DFT results

With r²SCAN, we obtain for monoclinic GeSi13 (Cm) a lattice constant a of 16.80 Å, a lattice constant b of 3.858 Å, a lattice constant c of 9.444 Å and a β of the conventional cell of 112.0 °. With PBEsol, we obtain for BaRuO4F (C2/m) a lattice constant a of 10.46 Å, a lattice constant b of 8.277 Å and a lattice constant c of 7.342 Å. With r²SCAN, we obtain for orthorhombic C2HfTa2 (Immm) a lattice constant a of 3.212 Å, a lattice constant b of 4.336 Å, a lattice constant c of 9.825 Å, a density of 13.70 g/cm³, a mean distance to the nearest neighbour of 2.198 Å and a shortest distance between two atoms of 2.174 Å. Calculations on SrLaAgSe3 (P21/m) with PBEsol yield a lattice constant a of 7.548 Å, a lattice constant b of 4.283 Å, a lattice constant c of 9.635 Å, a density of 6.129 g/cm³, a mean distance to the nearest neighbour of 2.824 Å and a β of the conventional cell of 96.44 °. Calculations on hexagonal Pt2Sn3 (P6_3/mmc) with PBEsol yield a lattice constant a of 4.355 Å and a lattice constant c of 13.00 Å. Experiment gives Pt2Sn3 (P63/mmc) a = 4.33, c = 12.97 Å. With r²SCAN, we obtain for Pd on the Cu site (13-fold site) in hexagonal Cu7Ni2 (P-62m) (x_Pd = 7.14%) a lattice constant a of 6.940 Å, a lattice constant c of 2.478 Å, a mean distance from the doped site to its 13 nearest neighbours of 2.593 Å and a change in volume per atom of 1.875 %. Calculations on monoclinic As2Ga5InP4 (Cm) with r²SCAN yield a lattice constant a of 14.73 Å, a lattice constant b of 3.942 Å and a lattice constant c of 9.419 Å. With HSE06, we obtain for CsK2At3 (P-3m1) a lattice constant a of 5.324 Å, a lattice constant c of 13.12 Å, a density of 4.335 g/cm³, a mean distance to the nearest neighbour of 3.734 Å and a shortest distance between two atoms of 3.692 Å. Calculations on orthorhombic In4SSe3 (Imm2) with r²SCAN+D3(BJ) yield a lattice constant a of 3.984 Å, a lattice constant b of 33.52 Å and a lattice constant c of 6.897 Å. Calculations on InGaAlSb3 (P3m1) with r²SCAN yield a lattice constant a of 4.444 Å and a lattice constant c of 21.81 Å. With r²SCAN, we obtain for Na on the Ge site in chalcopyrite As2GeZn (x_Na = 25%) a lattice constant a of 5.595 Å, a lattice constant c of 12.07 Å, a mean distance from the doped site to its 4 nearest neighbours of 2.987 Å and a change in volume per atom of 4.667 %. Calculations on H on the O site (3-fold site) in monoclinic O3PdTe (P2_1/m) (on 1 of 18 sublattice sites) with r²SCAN+rVV10 yield a lattice constant a of 3.899 Å, a lattice constant b of 6.167 Å, a lattice constant c of 6.386 Å, a mean distance from the doped site to its 3 nearest neighbours of 1.873 Å and a change in volume per atom of -0.801 %. Calculations on As on the S site (next to 2 Ti and 1 Zr) in monoclinic S4TiZr (C2/m) (on 1 of 24 sublattice sites) with r²SCAN+D3(BJ) yield a lattice constant a of 12.98 Å, a lattice constant b of 3.555 Å, a lattice constant c of 6.152 Å, a mean distance from the doped site to its 3 nearest neighbours of 2.603 Å and a change in volume per atom of -0.855 %. Calculations on LaRuFeP2 (I-4m2) with r²SCAN yield a lattice constant a of 3.913 Å and a lattice constant c of 11.03 Å. Calculations on Si on the Ge site (5-fold site) in orthorhombic CaGe2O5 (on 1 of 8 sublattice sites) with r²SCAN yield a lattice constant a of 7.270 Å, a lattice constant b of 8.248 Å, a lattice constant c of 5.702 Å, a mean distance from the doped site to its 5 nearest neighbours of 1.752 Å and a change in volume per atom of -1.498 %. With r²SCAN, we obtain for hexagonal Cu2Si (P-62m) a lattice constant a of 6.901 Å, a lattice constant c of 2.625 Å, a density of 7.140 g/cm³, a mean distance to the nearest neighbour of 2.472 Å and a shortest distance between two atoms of 2.432 Å. Calculations on triclinic AuBr2Se6 (P-1) with r²SCAN+D3(BJ) yield a lattice constant a of 4.319 Å, a lattice constant b of 7.753 Å and a lattice constant c of 8.018 Å. Calculations on hexagonal Co3MoRu3W (P-6m2) with r²SCAN yield a lattice constant a of 5.308 Å and a lattice constant c of 4.184 Å. With r²SCAN, we obtain for Sn substituting for Al (site 3 of 3) in In2GaAl3N6 (Pm) (1 in 6) a lattice constant a of 4.674 Å, a lattice constant b of 3.289 Å, a lattice constant c of 9.883 Å, a mean distance from the doped site to its 4 nearest neighbours of 2.096 Å and a change in volume per atom of 4.382 %. With PBEsol, we obtain for Sr substituting for U (18-fold site) in UCo4B (P6/mmm) (1 in 6) (remark: doubtful) a lattice constant a of 4.839 Å, a lattice constant c of 6.823 Å, a mean distance from the doped site to its 18 nearest neighbours of 2.873 Å and a change in volume per atom of 1.269 %. With r²SCAN, we obtain for Sr on the Ba site (10-fold site) in monoclinic Ba2O9V3 (P2_1) (on 1 of 4 sublattice sites) a lattice constant a of 8.226 Å, a lattice constant b of 5.891 Å, a lattice constant c of 9.216 Å, a mean distance from the doped site to its 10 nearest neighbours of 2.795 Å and a change in volume per atom of -2.223 %. Calculations on Pt on the Ga site in rock-salt GaTe (on 1 of 27 sublattice sites) with r²SCAN yield a lattice constant a of 5.858 Å, a mean distance from the doped site to its 6 nearest neighbours of 2.763 Å and a change in volume per atom of -0.499 %. Calculations on vanadium on the Ti site in tetragonal F2O3Sr2Ti (P4/nmm) (x_V = 25%) with HSE06 yield a lattice constant a of 3.773 Å, a lattice constant c of 15.67 Å, a mean distance from the doped site to its 5 nearest neighbours of 1.886 Å and a change in volume per atom of -0.733 %. With r²SCAN, we obtain for P on the S site (3-fold site) in triclinic Cu2S4Tl2Zr (P-1) (on 1 of 12 sublattice sites) a lattice constant a of 3.746 Å, a lattice constant b of 7.208 Å, a lattice constant c of 7.699 Å, a mean distance from the doped site to its nearest neighbour of 2.298 Å and a change in volume per atom of 0.083 %.